{"compound": "Si adatom on the mixed Rh–Si termination of B20-phase RhSi(100)", "system": "bulk-truncated surface, most stable termination", "method": "r2SCAN + transition-state theory with r2SCAN vibrations", "remark": "this method missed its lab check on pure metals' adatoms", "log10 of the defect's own diffusion coefficient in cm²/s at 300 °C (along the slower of two perpendicular surface axes)": -8.0, "log10 of the surface mass-transport diffusivity δD in cm³/s at 100 °C (along the slower of two perpendicular surface axes, stoichiometric crystal)": -33.9, "log10 of the surface mass-transport diffusivity δD in cm³/s at 300 °C (along the slower of two perpendicular surface axes, stoichiometric crystal)": -25.2, "log10 of the surface mass-transport diffusivity δD in cm³/s at 400 °C (along the slower of two perpendicular surface axes, stoichiometric crystal)": -22.8}
{"compound": "BN(CH₃)₂ on Mo(321)", "method": "rev-vdW-DF2", "net Bader charge on the adsorbate [e]": -0.63, "work function change on adsorption (one adsorbate per 1.11 nm²) [eV]": -0.53, "highest harmonic wavenumber of the adsorbate [cm-1]": 3016}
{"compound": "amorphous InGaZnO4", "system": "O atom (bonded to 2 In, 1 Ga and 1 Zn; 2.53 Å from the defect) at an O vacancy (charge 0; the missing O was bonded to 3 In and 1 Zn; nearest metals Zn at 1.6 Å, In at 1.6 Å, In at 2.3 Å, In at 2.5 Å and Ga at 3.6 Å)", "method": "r²SCAN", "remark": "such values missed their lab check; a learned potential made the glass", "quadrupole coupling C_Q of ¹⁷O [MHz]": 2.81, "field-gradient asymmetry η": 0.41}
{"compound": "HF₂⁻-induced Si–Si bond breaking in SiH(OSiH₃)₂–SiH₃ in water (cluster model for native silicon oxide)", "system": "associative attack at 1 molar etchant, with 3 more water molecules included explicitly", "method": "ωB97M-V/SMD//B3LYP-D4", "remark": "this method missed its lab check; no saddle was found, so a constrained structure stands in for it", "electronic energy of the first transition state relative to the separated reactants (Si-F forms and H transfer) [kJ/mol]": -5.0, "electronic energy of the second transition state relative to the separated reactants (Si-Si breaks) [kJ/mol]": -9.8}
{"compound": "the reaction WO2Cl2* + SiCl3* → WO2Cl* + SiCl4* on Si-terminated tetragonal WSi2(112)", "method": "rev-vdW-DF2", "remark": "this method puts whole depositions too far uphill", "reaction energy (each species adsorbed separately) [eV]": 0.67}
{"compound": "Y", "space_group": "P6₃/mmc", "system": "glide on (101̄0) with slip vector 1/3[1̄21̄0]", "method": "r²SCAN", "slip vector length [Å]": 3.682}
{"compound": "neutral Cl atom interacting with a neutral Mo atom in vacuum", "system": "screened-to-unscreened ratio of the internuclear potential, for the lowest state found", "method": "scalar-relativistic r2SCAN", "remark": "not checked against measurements", "screening function (0.25 Å apart)": 0.189, "screening function (0.3 Å apart)": 0.149, "screening function (0.35 Å apart)": 0.121, "screening function (0.4 Å apart)": 0.0977, "screening function (0.45 Å apart)": 0.0782, "screening function (0.5 Å apart)": 0.0636}
{"compound": "[Co(C₂H₆O₇P₂)(H₂O)₄]⁺(aq)/[Co(C₂H₆O₇P₂)(H₂O)₄](aq) half-cell", "system": "ligand, in any protonation state: 1-hydroxyethane-1,1-diphosphonate", "method": "LC-ωPBE-D3(BJ)/SMD//B3LYP-D4 with no outer waters and a literature proton hydration energy", "remark": "the same calculation in ωB97M-V/SMD missed its lab check; the method's mean absolute error on like measurements is 0.44 V", "standard reduction potential vs SHE [V]": 1.94}
{"compound": "gaseous Ru(SiH3)Cp", "method": "PBE0-D3(BJ)//ωB97X-D3(BJ)", "energy of the triplet relative to the singlet [kJ/mol]": 44.7}
{"compound": "4H-SiC", "system": "pair made of an oxygen dopant on a carbon site and an arsenic dopant on a silicon site, lowest-energy configuration for each charge state", "method": "r²SCAN", "remark": "the pair may not be bound; its two charges lie on unlike sites or axes; one charge would lose its carrier to a band; not checked against measurements", "transition level above valence band (+3/+2) [eV]": -0.32, "pressure coefficient of the transition level's height above the valence band (+3/+2) [meV/GPa]": 7, "pressure coefficient of the transition level's depth below the conduction band (+3/+2) [meV/GPa]": -5}
{"compound": "bare Rh(111)", "system": "O atom (bonded to C, and to Rh of the surface; accepting an H bond from O) of intact adsorbed acetylacetone (enol), coverage 1.01 per nm²", "method": "RPBE ΔSCF on r2SCAN+rVV10 geometries", "remark": "its lab check passed, but had no case like this", "core-level O 1s binding energy (from the Fermi level, calibrated to one measured line) [eV]": 530.39}
{"compound": "w-GaN:Sc with Sc at 29.2% of cation sites", "system": "0 GPa, Ga₃₄Sc₁₄N₄₈ quasirandom supercell, single configuration, one polar domain", "method": "GGA-PBEsol", "remark": "the same calculation in r2SCAN+rVV10 missed its lab check", "piezoelectric constant d33 [pm/V]": 10.4, "piezoelectric constant d31 [pm/V]": -4.2, "piezoelectric constant d15 [pm/V]": -3.6, "piezoelectric constant d33,f of a clamped film (along c) [pm/V]": 6.31}
{"compound": "ZnO", "system": "pair made of a hydrogen interstitial and a tin dopant on a zinc site, charge +1, Cs symmetry, local vibrational mode: the highest of 4, mainly a stretch of O-H", "method": "r²SCAN", "harmonic wavenumber [cm-1]": 3550, "harmonic wavenumber (D in place of the defect's H) [cm-1]": 2579, "harmonic wavenumber (¹⁸O in place of ¹⁶O at an O 0.97 Å from the defect's H) [cm-1]": 3539}
{"compound": "layered hexagonal (held flat) Al0.75Sc0.25N with Hf on 12.5% of the cation sites and compensating vacancies on 4.17% of the cation sites", "system": "stress-free, one quasi-random Al28Sc12Hf6N48 cell", "method": "r2SCAN+rVV10", "effective coordination number of Al": 4.3, "mean bond length of Al [Å]": 1.964, "effective coordination number of Hf": 4.7, "mean bond length of Hf [Å]": 2.086, "effective coordination number of Sc": 4.7, "mean bond length of Sc [Å]": 2.112}
{"compound": "amorphous SiO₂ surface bearing 4.1 OH per square nanometre", "system": "etch step (*O)2SiF2 + HCl(g) → (*O)SiClF2 + *OH (HCl breaking the Si-O back bond; once the site has reacted with 1 HF), one Si at the site coordinated before the step to F at 1.57 and 1.58 Å and O at 1.59 and 1.61 Å, 1.45 nm² simulation cell", "method": "transition-state theory on rev-vdW-DF2//r2SCAN+rVV10", "remark": "r2SCAN+rVV10 missed its lab check on barriers; one patch of a glass that a learned potential made; one site of one small amorphous model; the surface is metastable, as it has a lower form", "log10 of the rate of crossing the barrier in s⁻¹ (from the gas at 1 Torr, per free site, 25 °C)": -13.7, "log10 of the rate of crossing the barrier in s⁻¹ (from the gas at 1 Torr, per free site, 250 °C)": -6.9, "log10 of the rate of crossing the barrier in s⁻¹ (from the gas at 1 Torr, per free site, 600 °C)": -3.1, "log10 of the rate constant of crossing the barrier in s⁻¹ (from the adsorbed state, 25 °C)": -10.1, "log10 of the rate constant of crossing the barrier in s⁻¹ (from the adsorbed state, 250 °C)": -0.8, "log10 of the rate constant of crossing the barrier in s⁻¹ (from the adsorbed state, 600 °C)": 4.2}
{"compound": "rhombohedral AlLaO₃", "space_group": "R3̄c", "system": "pair made of the oxygen vacancy and the aluminum vacancy, lowest-energy configuration for each charge state", "method": "HSE", "remark": "rough, as the host's stress is far from linear; the supercell may bias an open shell's anisotropy; not checked against measurements", "lowest principal value of the elastic dipole (positive if it expands the crystal) (charge -2, Fermi level at the valence band top) [eV]": 1.4, "middle principal value of the elastic dipole (positive if it expands the crystal) (charge -2, Fermi level at the valence band top) [eV]": 8.7, "highest principal value of the elastic dipole (positive if it expands the crystal) (charge -2, Fermi level at the valence band top) [eV]": 8.9}
{"compound": "gaseous SiF(OSiH3)⁺", "system": "doublet, cation of: fluoro(siloxo)silicon", "method": "ωB97X-D3(BJ)", "Hirshfeld charge on the central Si atom [e]": 0.94, "Hirshfeld charge on the F atom [e]": -0.09, "Hirshfeld charge on the siloxo ligand [e]": 0.15, "Hirshfeld spin population on the central Si atom": 0.78, "Hirshfeld spin population on the F atom": 0.10, "Hirshfeld spin population on the siloxo ligand": 0.13}
{"compound": "TeEt2 adsorbed on hydroxylated α-Al2O3(0001), with 15.3 bridging OH per nm²", "system": "molecular adsorption, coverage 0.73 nm⁻²", "method": "rev-vdW-DF2//r2SCAN+rVV10", "remark": "not checked against measurements", "adsorption energy (negative if bound) [eV]": -0.62}
{"compound": "Ir(111) with one fcc-bound O atom per four top-layer Ir atoms (2×2 periodicity)", "system": "O atom (bonded to C) of intact adsorbed COS, 0.98 nm⁻² coverage", "method": "r2SCAN+rVV10", "remark": "at best metastable, as a reacted form is lower", "bond length O-C [Å]": 1.19, "height above the adsorbate-free surface's top heavy atom [Å]": 1.8}
{"compound": "Ru(CH₃C(CH₂)CH₃)Cl(CO)₃* → RuCl(CO)₃* + CH₃C(CH₂)CH₃* on the Al-terminated RuAl(100) surface", "method": "RPBE//rev-vdW-DF2", "remark": "this method puts whole depositions too far uphill", "reaction energy (each species adsorbed separately) [eV]": -0.56}
{"compound": "gaseous TaF4(NMe2)", "method": "PBE0-D3(BJ)", "shortest Ta-F distance (centre to ligand) [Å]": 1.869, "longest Ta-F distance (centre to ligand) [Å]": 1.881, "Ta-N distance (centre to ligand) [Å]": 1.937, "intrinsic atomic orbital charge on the central Ta [e]": 2.10, "Bader charge on the central Ta [e]": 3.11}
{"compound": "GaAs", "system": "pair made of a hydrogen interstitial and the arsenic vacancy, charge -1, spin 1/2, about C1 symmetry, nucleus: Ga with 1 H at 1.58 Å and 3 As at 2.44 to 2.47 Å, 3.92 Å from the atom with the most spin", "method": "DD-PBE0 on HSE06 geometries", "remark": "this charge is never the stable one; the isotropic part lacks core polarization", "isotropic ⁶⁹Ga hyperfine coupling a [MHz]": 114, "axial ⁶⁹Ga hyperfine coupling b (A∥ = a + 2b) [MHz]": 7.18}
{"compound": "c-BN", "system": "migration of the fluorine interstitial, path: the lowest for long-range travel, charge -1", "method": "r²SCAN", "remark": "depends on the cell's size; not checked against measurements", "migration barrier at a hydrostatic volume change of -1.5% [eV]": 1.297, "migration barrier at a hydrostatic volume change of +1.5% [eV]": 1.153, "migration barrier at -2% biaxial strain in the (001) plane in the most favourable orientation [eV]": 1.311, "migration barrier at +2% biaxial strain in the (001) plane in the most favourable orientation [eV]": 0.983, "migration barrier at -1% strain under uniaxial stress along [110] in the most favourable orientation [eV]": 1.021, "migration barrier at +1% strain under uniaxial stress along [110] in the most favourable orientation [eV]": 0.924}
{"compound": "a free-standing (100) film of 8 cation layers cut from tetragonal (P42/nmc) ZrO2", "system": "indexed on a 3.6 × 3.6 × 5.2 Å cell, with 3 NH3 taken up on each face per 37 Å² cell", "method": "r2SCAN+rVV10", "remark": "not checked against measurements", "mean bond length in cation layer 1 (counted from the surface, mean of both faces) [Å]": 2.146, "mean bond length in cation layer 2 (counted from the surface, mean of both faces) [Å]": 2.170, "mean bond length in cation layer 3 (counted from the surface, mean of both faces) [Å]": 2.155, "mean bond length in cation layer 4 (counted from the surface, mean of both faces) [Å]": 2.156}
{"compound": "aqueous cleavage of the Ti-N bond of Ti(OOH)(OH)2-NHTi(OH)3 (a cluster model of titanium nitride in peroxide) by H2O2 (keeping its O-O bond)", "system": "3 additional explicit waters, etchant concentration 1 mol/L, via initial coordination of the entering group to the metal", "method": "ωB97M-V/C-PCM//B3LYP-D4", "remark": "this method missed its lab check; the metal has fewer neighbors than in many solids, so may react far more easily than its film; the metal may hold too few waters; ωB97M-V's barriers on metals are below measured ones; forms with a further bridge, which can be much lower, were left out", "Gibbs energy barrier at 25 °C (largest rise from the reactants or any minimum reached first) [kJ/mol]": 57.8, "log10 of the Eyring rate per bond in s⁻¹ (25 °C, 1 mol/L of etchant)": 2.7}
{"compound": "amorphous 3:2:1 indium-gallium-zinc oxide", "system": "O atom (bonded to 1 In, 1 Ga and 1 Zn at 1.81 to 2.13 Å), quenched sample no. 2, free of defects", "method": "LAK on r2SCAN geometries", "remark": "such values missed their lab check; a learned potential made the glass", "quadrupole coupling C_Q of ¹⁷O [MHz]": -4.88}
{"compound": "(011̄2) surface of α-AlF₃ at its pentacoordinate site", "system": "ligand transfer F* + SiHCl(CH3)2 → Cl* + SiHF(CH3)2, which hands Cl to a top Al atom (originally bonded to 5 F), 1.92 nm² slab cell", "method": "ωB97M-V//r2SCAN+rVV10", "remark": "not checked against measurements; the ligand ends on another atom", "reaction energy (from the separated reactants to the separated products) [eV]": -0.07, "desorption energy of the gaseous product [eV]": 0.91}
{"compound": "a-InGaO (In:Ga = 2:1)", "system": "O atom (bonded to 1 In and 2 Ga at 1.84 to 2.10 Å), quenched sample no. 1, free of defects", "method": "HSE06 on r2SCAN geometries", "remark": "such values missed their lab check; a learned potential made the glass", "quadrupole coupling C_Q of ¹⁷O [MHz]": 4.54}
{"compound": "glassy Ga₂O₃", "system": "Ga atom (neighbours O at 1.88, 1.91, 1.94, 1.95 and 1.96 Å; nearest metal Ga at 2.83 Å; 2.47 Å from the defect) at interstitial H (charge +1; as a hydroxyl; nearest metals Ga at 2.4 Å, Ga at 2.5 Å, Ga at 3.0 Å, Ga at 3.3 Å and Ga at 3.4 Å)", "method": "HSE06 on r2SCAN geometries", "remark": "such values missed their lab check; a learned potential made the glass", "quadrupole coupling C_Q of ⁷¹Ga [MHz]": 17.2, "field-gradient asymmetry η": 0.50}
{"compound": "gaseous RhCp(PF3)", "system": "name: (cyclopentadienyl)(trifluorophosphine)rhodium", "method": "binary-encounter-Bethe (BEB) theory on Hartree-Fock orbitals with an ωB97M-V threshold", "remark": "not checked against measurements; Hartree-Fock's electronic state may differ from DFT's; a ground state's spin is unsure", "total electron-impact ionization cross section at 50 eV [Å²]": 18.9, "total electron-impact ionization cross section at 70 eV [Å²]": 20.6, "total electron-impact ionization cross section at 100 eV [Å²]": 20.7, "total electron-impact ionization cross section at 200 eV [Å²]": 17.4, "total electron-impact ionization cross section at 500 eV [Å²]": 10.7, "total electron-impact ionization cross section at 1000 eV [Å²]": 6.62}
{"compound": "the reaction SiN(C(CH3)(NCH3))(CH3)* → Me-amd* + Si* on Ru(0001)", "system": "Me-amd: N,N'-dimethylacetamidinate", "method": "r2SCAN+rVV10//rev-vdW-DF2", "remark": "the same calculation in rev-vdW-DF2 missed its lab check", "activation barrier from the adsorbed reactant [eV]": 0.42}
{"compound": "TiN(111) with a full NH adlayer extending the nitrogen sublattice", "system": "surface N atom (bonded to 3 Ti, and to Hf of the adsorbate; level with the adsorbate-free surface's top heavy atom) beside the adsorbed product of the step N-H* + Hf(NMe2)4 → N-Hf(NMe2)3* + HNMe2, 1.08 nm⁻² coverage", "method": "r2SCAN on r2SCAN+rVV10 geometries", "remark": "an idealized termination; the product may have lower forms", "Bader charge of N (ground state) [e]": -1.56, "Bader charge of N (with the core hole, counting its charge) [e]": -1.35}